[r2SCAN+rVV10 with HSE06 band edges] Lu₂WO₆(001) (P2/c)/ZnP₂(001) (P4₃2₁2), coincidence cell 2: VBO (Lu₂WO₆ − ZnP₂) = -2.85 eV, CBO (Lu₂WO₆ − ZnP₂) = -0.235 eV
[r2SCAN+rVV10 with HSE06 band edges] CaO₂H₂(0001) (P3̄m1)/MgO(100) (Fm3̄m): VBO (CaO₂H₂ − MgO) = -0.796 eV, CBO (CaO₂H₂ − MgO) = -1.35 eV
[r2SCAN+rVV10 with HSE06 band edges] La₂O₂Se(0001) (P3̄m1)/CaO(100) (Fm3̄m): VBO (La₂O₂Se − CaO) = 1.00 eV, CBO (La₂O₂Se − CaO) = -1.05 eV
[r2SCAN+rVV10 with HSE06 band edges] BaS(100) (Fm3̄m)/SrF₂(110) (Fm3̄m): VBO (BaS − SrF₂) = 4.46 eV, CBO (BaS − SrF₂) = -1.54 eV
[r2SCAN+rVV10 with HSE06 band edges] RuSi(100) (P2₁3)/Si₂CN₄(100) (Aea2): VBO (RuSi − Si₂CN₄) = 2.28 eV, CBO (RuSi − Si₂CN₄) = -2.79 eV
[r2SCAN+rVV10 with HSE06 band edges] R-3 La4Ti3O12(0001) on P3221 SiO2(10-10): VBO (La₄Ti₃O₁₂ − SiO₂) = 1.68 eV, CBO (La₄Ti₃O₁₂ − SiO₂) = -1.69 eV
[r2SCAN+rVV10 with HSE06 band edges] MgH₂(100) (P4₂/mnm)/AgScO₂(011̄2) (R3̄m): VBO (MgH₂ − AgScO₂) = -0.604 eV, CBO (MgH₂ − AgScO₂) = 0.754 eV
[r2SCAN+rVV10 with HSE06 band edges] V₂MoO₈(010) (Cmm2)/SrV₂O₆(101) (Pnma), coincidence cell 2: VBO (V₂MoO₈ − SrV₂O₆) = 0.483 eV, CBO (V₂MoO₈ − SrV₂O₆) = -1.77 eV
[r2SCAN+rVV10 with HSE06 band edges] BAs(110) (F4̄3m)/PbSe(100) (Fm3̄m): VBO (BAs − PbSe) = -0.336 eV, CBO (BAs − PbSe) = 1.11 eV
[r2SCAN+rVV10 with HSE06 band edges] BeSiN₂(010) (Pna2₁)/HgCdTe₂(100) (P4̄m2) [zincblende (110)]: VBO (BeSiN₂ − HgCdTe₂) = -1.97 eV, CBO (BeSiN₂ − HgCdTe₂) = 4.10 eV
[r2SCAN+rVV10 with HSE06 band edges] RbAu(100) (Pm3̄m)/GaAs(100) (F4̄3m), coincidence cell 2: VBO (RbAu − GaAs) = 0.290 eV, CBO (RbAu − GaAs) = -0.836 eV
[r2SCAN+rVV10 with HSE06 band edges] KLuS₂(101̄4) (R3̄m)/BaSnO₃(100) (Pm3̄m): VBO (KLuS₂ − BaSnO₃) = 2.05 eV, CBO (KLuS₂ − BaSnO₃) = 2.75 eV
[r2SCAN+rVV10 with HSE06 band edges] LiH(100) (Fm3̄m)/Bi₂In₄S₉(101) (P2₁/m), coincidence cell 2: VBO (LiH − Bi₂In₄S₉) = 0.216 eV, CBO (LiH − Bi₂In₄S₉) = 1.87 eV
[r2SCAN+rVV10 with HSE06 band edges] CaTe(100) (Fm3̄m)/MgTe(101̄0) (P6₃mc): VBO (CaTe − MgTe) = 0.380 eV, CBO (CaTe − MgTe) = -0.709 eV
[r2SCAN+rVV10 with HSE06 band edges] P₂O₅(100) (Pnma)/AgAlTe₂(110) (I4̄2d): VBO (P₂O₅ − AgAlTe₂) = -6.33 eV, CBO (P₂O₅ − AgAlTe₂) = -0.686 eV
[r2SCAN+rVV10 with HSE06 band edges] GdScO₃(110) (Pnma)/Sr₃V₂O₈(0001) (R3̄m) (remark: 4f levels left out): VBO (GdScO₃ − Sr₃V₂O₈) = 1.45 eV, CBO (GdScO₃ − Sr₃V₂O₈) = 2.50 eV
[r2SCAN+rVV10 with HSE06 band edges] Ge₂Sb₂Te₅(0001) (P3̄m1)/CaF₂(111) (Fm3̄m): VBO (Ge₂Sb₂Te₅ − CaF₂) = 4.89 eV, CBO (Ge₂Sb₂Te₅ − CaF₂) = -4.27 eV
[r2SCAN+rVV10 with HSE06 band edges] ZnTiO₃(101̄4) (R3̄)/GdAlO₃(100) (Pnma) (remark: 4f levels left out): VBO (ZnTiO₃ − GdAlO₃) = -0.317 eV, CBO (ZnTiO₃ − GdAlO₃) = -2.39 eV
[r2SCAN+rVV10 with HSE06 band edges] GaN(101̄0) (P6₃mc)/BaS(100) (Fm3̄m): VBO (GaN − BaS) = 0.0367 eV, CBO (GaN − BaS) = 0.171 eV
[r2SCAN+rVV10 with HSE06 band edges] TlBiS₂(011̄2) (R3̄m)/MoSe₂(0001) (P6₃/mmc): VBO (TlBiS₂ − MoSe₂) = 0.0674 eV, CBO (TlBiS₂ − MoSe₂) = -0.937 eV
[r2SCAN+rVV10 with HSE06 band edges] AgAlS₂(101) (I4̄2d)/CaTe(100) (Fm3̄m): VBO (AgAlS₂ − CaTe) = -0.889 eV, CBO (AgAlS₂ − CaTe) = 0.279 eV
[r2SCAN+rVV10 with HSE06 band edges] SrNb₂O₆(011) (P2₁/c)/BaTiO₃(100) (P4mm): VBO (SrNb₂O₆ − BaTiO₃) = -0.465 eV, CBO (SrNb₂O₆ − BaTiO₃) = 0.761 eV
[r2SCAN+rVV10 with HSE06 band edges] HfSe₃(001) (P2₁/m)/ZnO(112̄0) (P6₃mc): VBO (HfSe₃ − ZnO) = 0.800 eV, CBO (HfSe₃ − ZnO) = -0.895 eV
[r2SCAN+rVV10 with HSE06 band edges] MgGeO₃(110) (C2/c)/NaYS₂(101̄1) (R3̄m): VBO (MgGeO₃ − NaYS₂) = -2.12 eV, CBO (MgGeO₃ − NaYS₂) = -0.711 eV
[r2SCAN+rVV10 with HSE06 band edges] CaPdF₆(011̄2) (R3̄)/Ca₂SiO₄(010) (Pnma): VBO (CaPdF₆ − Ca₂SiO₄) = -2.65 eV, CBO (CaPdF₆ − Ca₂SiO₄) = -4.14 eV
[r2SCAN+rVV10 with HSE06 band edges] ZnIn₂Te₄(100) (I4̄)/FeGa₃(001) (P4₂/mnm): VBO (ZnIn₂Te₄ − FeGa₃) = -0.000794 eV, CBO (ZnIn₂Te₄ − FeGa₃) = 0.524 eV
[r2SCAN+rVV10 with HSE06 band edges] Nb₂Se₉(001) (P1̄)/InP(100) (F4̄3m): VBO (Nb₂Se₉ − InP) = -0.0189 eV, CBO (Nb₂Se₉ − InP) = 0.0873 eV
[r2SCAN+rVV10 with HSE06 band edges] I4/mmm Li2CN2(100) on P42/mnm SnO2(110): VBO (Li₂CN₂ − SnO₂) = 1.88 eV, CBO (Li₂CN₂ − SnO₂) = 3.95 eV
[r2SCAN+rVV10 with HSE06 band edges] AgGaTe₂(101) (I4̄2d)/CaSO₄(100) (Cmcm): VBO (AgGaTe₂ − CaSO₄) = 3.88 eV, CBO (AgGaTe₂ − CaSO₄) = -3.28 eV
[r2SCAN+rVV10 with HSE06 band edges] I4/mcm BaTe2(100) on Pmn21 Cu2ZnSiS4(010): VBO (BaTe₂ − Cu₂ZnSiS₄) = 1.38 eV, CBO (BaTe₂ − Cu₂ZnSiS₄) = -0.236 eV
[r2SCAN+rVV10 with HSE06 band edges] BeS(111)B (F4̄3m)/WSe₂(0001) (P6₃/mmc): VBO (BeS − WSe₂) = -0.251 eV, CBO (BeS − WSe₂) = 2.41 eV
[r2SCAN+rVV10 with HSE06 band edges] P-4m2 AlGaAs2(100) [zincblende (110)] on Cmcm Sr2Ta2O7(010): VBO (AlGaAs₂ − Sr₂Ta₂O₇) = 4.02 eV, CBO (AlGaAs₂ − Sr₂Ta₂O₇) = 1.41 eV